Computed values

Crystal	Space group	Functional	Energy above hull [meV/atom]	Cohesive energy [eV/atom]	Density [g/cm³]
C2H8ClNS	P21/c, #14	r²SCAN+rVV10	77	3.68	1.40